Formula; Symmetry; Theory; Result
FeZn4Zr; F-43m, #216; r2SCAN meta-GGA; "absorptive part of the interband relative permittivity at 3 eV 16; absorptive part of the interband relative permittivity at 5 eV 9.8"
Hf3TiC2Se2; P3m1; r2SCAN meta-GGA; V/N 15.3 Å3/atom
Ta5Nb6Rh; Cmmm; r2SCAN meta-GGA; "absorptive part of the interband relative permittivity at 0.5 eV 107; absorptive part of the interband relative permittivity at 0.75 eV 57; absorptive part of the interband relative permittivity at 1 eV 49; absorptive part of the interband relative permittivity at 1.25 eV 41; absorptive part of the interband relative permittivity at 1.5 eV 31; absorptive part of the interband relative permittivity at 2 eV 24"
IrLa2NaO6; P2_1/c, #14; r2SCAN meta-GGA; Ir-projected spin moment magnitude from a calculation with spin-orbit coupling 0.74 μ_B